Calculated properties

formula	symmetry	case	theory	remark	electron effective mass [m_e]	experimental value
cubic Ga2Ge2O7	Fd-3m, #227	-	MS2	-	0.15	-
tetragonal ordered Hf0.75Zr0.25O2	P-42m, #111	(001) plane strained biaxially by -0.5%	DFT (PBE)	-	0.96	-
BiSbI6	-	freestanding sheet, +1% uniaxial strain along the shortest lattice vector	DFT (PBE)	-	0.52	-
tetragonal ordered In0.5Al0.5Sb	P-4m2, #115	+2.4% strain along the [001] axis, no transverse cell relaxation	PBE+D4	-	0.03	-
orthorhombic TiSiO4 (titanium orthosilicate)	Cmmm, #65	-	PBEsol+U	-	0.86	-
BaCaSn2O6	P4/mmm	-	DFT (PBE)	-	0.17	-
Li4SnO4	P-1	-	DFT (PBE)	-	0.51	-
ScAl3O6	R3	-1.5% biaxial strain in the (0001) plane	DFT (PBEsol)	-	2.41	-
21R-SiC	R3m	+0.8% biaxial strain in the (0001) plane	vdW-DF-C09	-	0.44	unstrained SiC (α, P63mc): electron mass = 0.6 m_e (averaged effective mass)
Mo4Se3Te5	Pm	-3% biaxial strain in the (001) plane	PBE+D2	doubtful	0.44	-
monoclinic ordered AlP0.375As0.625	Pm, #6	-3.6% strain along the [001] axis, no transverse cell relaxation	MS2	-	0.32	-
trigonal ordered WS1.25Se0.75	P3m1, #156	(0001) in-plane biaxial strain of -3%, no out-of-plane cell relaxation	AM05	-	0.49	-